| Compound | Space group | Functional | Remark | ΔH<sub>f</sub> [eV/atom] | experiment |
|---|---|---|---|---|---|
| WVSe2Te2 | P3m1 | LAK | doubtful: it includes the strain energy of another functional's geometry | -0.34 | - |
| Co<sub>6</sub>CrMo<sub>2</sub>Zn<sub>3</sub> | No. 65 | GGA-PBEsol | - | -0.03 | - |
| Ba<sub>2</sub>C<sub>4</sub>CaO<sub>12</sub>Zn | No. 6 | SevenNet-l3i5+D3(BJ) (machine-learned potential) | - | -2.09 | - |
| Pt<sub>3</sub>V<sub>5</sub> | No. 115 | PET-MAD-S 1.6 (machine-learned potential) | - | -0.49 | - |
| BInPSb | No. 160 | LDA | - | 0.21 | - |
| wurtzite TeZn | - | GGA-PBEsol | - | -0.38 | TeZn (F-43m): formation enthalpy -28.5 kcal/mol (298 K) |
| Cd<sub>2</sub>MgTe<sub>3</sub> | No. 9 | PET-OMat-S (machine-learned potential) | - | -0.60 | - |
| ordered Zn<sub>0.2</sub>Mg<sub>0.8</sub>Se<sub>0.4</sub>Te<sub>0.6</sub> | No. 119 | r2SCAN+rVV10+SOC | - | -1.07 | - |
| Rb2AuCuSe2 | C2/m | r²SCAN | - | -0.85 | - |
| Ba2La2O5 | C2/m | HSE06 | - | -3.09 | - |
| ordered PdGe<sub>0.4</sub>Si<sub>0.6</sub> | No. 123 | HSE06 | doubtful: it includes the strain energy of another functional's geometry | -0.38 | - |
| GaMo<sub>6</sub>Ti | No. 38 | r²SCAN | - | -0.07 | - |